First-principles data

r2SCAN run on CaCd2P2 in P-3m1, no. 164, neutral cadmium vacancy defect (v_{Cd}) finished: change in total cell magnetization due to one vacancy = 0.00 μB